Calculated properties

Crystal & Space group & Case & Functional & Remark & Result \\
\hline
the gas-phase dissociative electron attachment e⁻ + AlMe2(iPr-amd) → AlMe(iPr-amd) + CH3⁻ & - & iPr-amd: N,N'-diisopropylacetamidinato & B2GP-PLYP-D3(BJ)//ωB97X-D3(BJ) & not checked against measurements & thermochemical threshold energy at 0 K 3.67 eV \\
antipolar orthorhombic (Pbca) Hf0.5Zr0.5O2 with Mg on 6.25% of the cation sites and Nb on 12.5% of the cation sites & - & stress-free, one quasi-random Hf13Zr13Nb4Mg2O64 cell & r²SCAN & not checked against measurements & energy relative to the polar Pca21 phase -6.7 meV per formula unit \\
gas-phase dissociative ionization e⁻ + YEt2(NH2) → YEt2⁺ + NH2 + 2 e⁻ & - & - & PBE0-D3(BJ)//ωB97X-D3(BJ) & not checked against measurements & thermochemical threshold energy at 0 K 9.24 eV \\
gaseous VCl3(SH) & - & name: trichloro(sulfanyl)vanadium & G0W0@ωB97X-D3(BJ)//ωB97X-D3(BJ) & not checked against measurements & binding energy of occupied level 1 (counted from the highest, with levels of like energy grouped) 9.8 eV; binding energy of occupied level 2 (counted from the highest, with levels of like energy grouped) 10.5 eV; binding energy of occupied level 3 (counted from the highest, with levels of like energy grouped) 10.6 eV; binding energy of occupied level 4 (counted from the highest, with levels of like energy grouped) 11.8 eV; binding energy of occupied level 5 (counted from the highest, with levels of like energy grouped) 12.0 eV; binding energy of occupied level 6 (counted from the highest, with levels of like energy grouped) 12.3 eV \\
amorphous InGaZnO4 surface model (OH coverage = 6.9 nm⁻²) & - & loss peak (mostly the O-H stretch of hydrogen-bonded OH bonded to Ga and In) in the infrared difference spectrum (after less before, reacting groups only, field normal to the surface, 20 cm-1 line width) of the step O-ZrCl3* + H2O → O-ZrCl2(OH)* + HCl (earlier: ZrCl4 binds at O-H and loses Cl as HCl), slab model with a cell area of 1.2 nm² & r2SCAN+rVV10 & not checked against measurements; one small patch, and a learned potential made the glass; other bonds also changed, which the equation doesn't show; the product may have lower forms & infrared intensity lost (per cell, as that of one line of the same height) 13 km/mol \\
NbP & I4_1md, tetragonal & NbAs structure, under uniaxial tensile stress along [001] & r²SCAN & - & transverse strain (along [100], at 30% tensile strain) -5.8 %; transverse strain (along [100], at 32.5% tensile strain) -6.1 %; transverse strain (along [100], at 35% tensile strain) -6.4 %; transverse strain (along [100], at 37.5% tensile strain) -6.8 % \\
pristine Co(0001) & - & surface Co atom (bonded to 9 Co, and to Cl of the adsorbate; 0.1 Å above the adsorbate-free surface's top heavy atom; one of 6 alike) beside the adsorbed product of the step SiH2Cl* → SiH2* + Cl* (earlier: SiH2Cl2 dissociates at its bond to Cl), at a coverage of 1.19/nm² & r2SCAN+rVV10 & the product may have lower forms & shortest bond length Co-Co 2.39 Å; longest bond length Co-Co 2.54 Å; bond length Co-Cl (to the adsorbate) 2.34 Å \\
CH3C(CH2)OH/Pt(111) & - & - & rev-vdW-DF2 & this method missed its lab check & adsorption energy (negative if bound) -1.51 eV; formation energy (against CH4(g), H2O(g) and H2(g)) 1.83 eV \\
β-Ga2O3 & C2/m & Al on Ga's site next to Ca on Ga's site, charge +1, spin 1, on the Ga site with 6 O at a mean 2.00 Å and the Ga site with 6 O at a mean 2.00 Å, about C1 symmetry, nucleus: O with 1 Ga at 1.92 Å, 1 Al at 1.96 Å and 1 Ca at 2.31 Å, 3.71 Å from the atom with the most spin & HSE06 & - & isotropic ¹⁷O hyperfine coupling a -25.6 MHz; axial ¹⁷O hyperfine coupling b (A∥ = a + 2b) -62.1 MHz; quadrupole coupling eQVzz/h of ¹⁷O -13.8 MHz; field-gradient asymmetry η 0.57; net spin on the atom (in its Voronoi cell) 0.831 electrons; net s spin on the atom (in its PAW sphere) 0.013 electrons \\
amorphous Ga-Zn mixed oxide with a molar Ga-to-Zn ratio of 2:1 & - & O atom (bonded to 2 Ga and 1 Zn; 3.39 Å from the defect) at an O vacancy holding one H (charge -1; as H on metal; the missing O was bonded to 3 Ga; nearest metals Ga at 1.2 Å, Ga at 1.8 Å, Ga at 2.8 Å, Ga at 2.9 Å and Zn at 3.5 Å) & r²SCAN & such values missed their lab check; a learned potential made the glass; metals trap two of the electrons & quadrupole coupling C_Q of ¹⁷O 5.56 MHz; field-gradient asymmetry η 0.40 \\
α-GaN & - & Ga monovacancy neighboring Be substituting for Ga (V_{Ga}–Be_{Ga}), total spin moment of 2 μB in the +2 charge state and 1 μB in the +1 charge state & DD-r2SCAN & the same atoms are lower as another defect; from an extrapolated curve; such barriers missed their lab check, and real ones can be far lower & classical capture barrier from the configuration-coordinate curves (electron capture at charge +2) 1.75 eV; classical capture barrier from the configuration-coordinate curves (hole capture at charge +1) 0.01 eV \\
non-crystalline In–Ga–Zn oxide with [In]:[Ga]:[Zn] = 1:4:1 & - & Zn atom (neighbours O at 1.94, 2.01 and 2.03 Å; H at 1.62 Å; nearest metal Ga at 2.92 Å; 1.57 Å from the defect) at an O vacancy holding one H (charge +1; as H on metal; the missing O was bonded to 2 Ga and 1 Zn; nearest metals Zn at 1.6 Å, Ga at 1.7 Å, Ga at 3.1 Å, Ga at 3.1 Å and Ga at 3.3 Å) & r²SCAN & not checked against measurements; a learned potential made the glass; without the cell's charged background, about 0.2 eV higher per unit of positive charge; with the core hole its sign may differ & initial-state Zn 1s binding-energy shift (relative to its element's mean in the defect-free film) 0.50 eV; initial-state Zn 1s binding-energy shift (relative to the same atom without the defect) 0.26 eV \\